Calculated properties

Q: What does DFT (PBE) give for PbGe3SeSTe2 (#6)?
A: The unit-cell edge length a is 6.126 angstrom, the lattice parameter b is 4.159 angstrom and the c is 8.619 angstrom.